Computed values

Crystal	Symmetry	System	Theory	Remark	²⁷Al CQ [MHz]
wurtzite AlN	P63mc	Ge on Al's site next to a vacancy of N, charge -1, spin 1/2, about Cs symmetry, nucleus: Al with 4 N at 1.86 to 1.90 Å, 5.27 Å from the atom with the most spin, mean of 2 alike	DD-PBE0 on HSE06 geometries	this charge is never the stable one; the sign means little, as η is near 1	2.28
α-Al2O3	-	Cr atom occupying an Al lattice site (Cr_Al), charge +1, spin 1, about C1 symmetry, nucleus: Al with 6 O at 1.83 to 2.02 Å, 2.83 Å from the atom with the most spin	DD-PBE0 on HSE06 geometries	the sign means little, as η is near 1	-2.34